AgAl₃Au₄Ca₂ (No. 115), neutral v_{Ca}, 30 atoms per supercell, pure elements as reference
functional: SevenNet-l3i5 (machine-learned potential)
formation energy: 2.74 eV

In₄Y₃ (No. 148), neutral v_{Y}, Y-rich environment, 28 atoms per supercell
functional: r2SCAN+SOC
remark: doubtful: it includes the strain energy of another functional's geometry
formation energy: 1.42 eV

La2Zn4Al3Si (P-4m2), neutral Si vacancy, 40-atom cell, from the pure elements
functional: HSE06 hybrid DFT
remark: doubtful: it includes the strain energy of another functional's geometry
formation energy: 0.96 eV

Li₇NbO₆ (No. 146), neutral Nbᵢ, 28 atoms per supercell, pure elements as reference
functional: r2SCAN meta-GGA
formation energy: 3.22 eV

RuPtO4 (I41md), neutral Ru vacancy, 24-atom cell, from the pure elements
functional: HSE06 hybrid DFT
remark: doubtful: it includes the strain energy of another functional's geometry
formation energy: 6.08 eV

GaHf₃N₂ (No. 194), neutral Cᵢ, 48 atoms per supercell, pure elements as reference
functional: DFT-LDA
remark: doubtful: it includes the strain energy of another functional's geometry
formation energy: 1.84 eV

Cd2Zn2S3Se (Fmm2), neutral S vacancy (site 2 of 2), 32-atom cell, from the pure elements
functional: HSE06 hybrid DFT
formation energy: 3.04 eV

GeIrY (No. 62), neutral v_{Ir}, 24 atoms per supercell, pure elements as reference
functional: DFT (PBEsol)
formation energy: 2.06 eV

Pt₂S₈SnTi (No. 156), neutral Snᵢ, 36 atoms per supercell, pure elements as reference
functional: DFT-LDA
remark: doubtful: it includes the strain energy of another functional's geometry
formation energy: -0.41 eV

ordered GaP₀.₅Sb₀.₅ (No. 1), neutral v_{Sb} (site 1 of 3), 24 atoms per supercell, pure elements as reference
functional: DFT-LDA
remark: doubtful: it includes the strain energy of another functional's geometry
formation energy: 2.66 eV

CaLaPTe (No. 160), neutral v_{La}, 28 atoms per supercell, pure elements as reference
functional: r2SCAN meta-GGA
formation energy: 7.74 eV

MoNbS₂Se₂ (No. 187), neutral v_{Se}, 24 atoms per supercell, pure elements as reference
functional: r2SCAN+rVV10
remark: doubtful: it includes the strain energy of another functional's geometry
formation energy: 3.15 eV

PtS₉SeSn₄ (No. 156), neutral Sn_{S} (site 5 of 9), 45 atoms per supercell, pure elements as reference
functional: HSE06+D3(BJ)
remark: doubtful: it includes the strain energy of another functional's geometry
formation energy: 2.29 eV

Ca2Pt4NiGe3 (P-4m2), neutral H interstitial, 30-atom cell, from the pure elements
functional: r2SCAN+SOC
remark: doubtful: it includes the strain energy of another functional's geometry
formation energy: -0.04 eV

Ac₂H₄S₂Sr (No. 139), neutral Sr_{Ac}, 45 atoms per supercell, pure elements as reference
functional: HSE06 hybrid DFT
remark: doubtful: it includes the strain energy of another functional's geometry
formation energy: 2.93 eV

AlAsGa₅Sb₅ (No. 6), neutral Al_{Ga} (site 1 of 5), 24 atoms per supercell, pure elements as reference
functional: DFT (PBEsol)
formation energy: -0.05 eV